Simulation summary

We ran r2SCAN with spin–orbit coupling on YNiAl [P-62m, No. 189] (r2SCAN-relaxed structure) and found that its specific Sharvin conductance, (0001) plane is 0.772 ×10¹⁵ S/m², its specific Sharvin conductance, (10-10) plane is 0.444 ×10¹⁵ S/m², its specific Sharvin conductance, (11-20) plane is 0.450 ×10¹⁵ S/m² and its specific Sharvin conductance, (10-11) plane is 0.732 ×10¹⁵ S/m².